DFT results

Q: What does LAK give for PtGa (P213) (r2SCAN structure)?
A: The average Fermi velocity is 5.74 ×10⁵ m/s.

Q: What does hybrid DFT (HSE06) give for CaAu2Ge2 (I4/mmm) (r2SCAN-relaxed structure)?
A: The average Fermi velocity is 11.1 ×10⁵ m/s.

Task: estimate the r2SCAN with spin–orbit coupling result for Nb6Zn7 (R-3m) (r2SCAN-relaxed structure).
Answer: average Fermi velocity 3.40 ×10⁵ m/s

Q: What does DFT-PBEsol give for RbCu4S3 (P4/mmm) (r2SCAN structure)?
A: The average Fermi velocity is 2.80 ×10⁵ m/s.

Task: estimate the r2SCAN with spin–orbit coupling result for MoP4 (C2/c) (DFT-r2SCAN optimised structure, a_0 < c_0 < b_0) (remark: its Fermi surface is small, so slight doping could change this greatly).
Answer: average Fermi velocity 3.34 ×10⁵ m/s

Q: What does hybrid DFT (HSE06) give for LiGa (Fd-3m) (r2SCAN structure)?
A: The average Fermi velocity is 6.77 ×10⁵ m/s.

Task: estimate the DFT (r2SCAN) result for HfRhGe (Pnma) (r²SCAN geometry, b < a < c setting).
Answer: average Fermi velocity 3.12 ×10⁵ m/s

Task: estimate the DFT-PBEsol result for α-BaAl2Ge2 (r²SCAN geometry, b < a < c setting).
Answer: average Fermi velocity 4.35 ×10⁵ m/s

Task: estimate the LAK result for YCI (C2/m) (r²SCAN geometry, b < a < c setting) (remark: without dispersion, so weakly bound layers or chains may lie too far apart).
Answer: average Fermi velocity 5.42 ×10⁵ m/s

Task: estimate the hybrid DFT (HSE06) result for B2 MgPd (r2SCAN-relaxed structure) (remark: the lattice has imaginary phonons at 295 K in one or more functionals).
Answer: average Fermi velocity 11.4 ×10⁵ m/s

Task: estimate the hybrid DFT (HSE06) result for SrPd2Bi2 (P4/nmm) (r2SCAN-relaxed structure) (remark: without dispersion, so weakly bound layers or chains may lie too far apart).
Answer: average Fermi velocity 7.07 ×10⁵ m/s

Q: What does DFT-PBEsol give for MgOs3B4 (Cmcm) (DFT-r2SCAN optimised structure, a_0 < c_0 < b_0)?
A: The average Fermi velocity is 4.11 ×10⁵ m/s.